Simulation summary

gas-phase dissociative ionization e⁻ + PtMe2(cod) → PtMe2 + cod⁺ + 2 e⁻, cod: 1,5-cyclooctadiene; ωB97M-V//ωB97X-D3(BJ) (remark: not checked against measurements); thermochemical threshold energy at 0 K 11.08 eV
amorphous GaZnO_x (Ga/Zn = 1/1), O atom (bonded to 3 Ga; 3.51 Å from the defect) at interstitial H (charge -1; as a hydroxyl; nearest metals Ga at 2.4 Å, Zn at 2.4 Å, Ga at 2.7 Å, Ga at 2.8 Å and Ga at 2.8 Å); LAK on r²SCAN geometries (remark: such values missed their lab check; a learned potential made the glass; metals trap two of the electrons, and in HSE06 such forms are almost never as stable as charge +1; includes a lasting rearrangement of the glass); quadrupole coupling C_Q of ¹⁷O 5.80 MHz
H3O⁺-promoted acid hydrolysis of the Si–N bond at the Si(NH2)2-NH unit of the silicon nitride model ring Si(NH2)2NH(SiH2NH)2 in water, extra explicit waters: 3, etchant: 1 M, mechanism: associative; B3LYP-D4/C-PCM (remark: this method missed its lab check; probably overstates the barrier, as another protonated group would leave first; another path, with a much lower barrier, may be taken instead; ωB97M-V's Si-N barriers are far below those from measured etch rates); Gibbs energy rise at 25 °C (between the two points that set ωB97M-V's barrier) 58.5 kJ/mol
gas-phase electron-impact dissociative ionization e + SiClBr2I → SiBr2I⁺ + Cl + 2e; r²SCAN-D4//ωB97X-D3(BJ) (remark: not checked against measurements); thermochemical threshold energy at 0 K 11.84 eV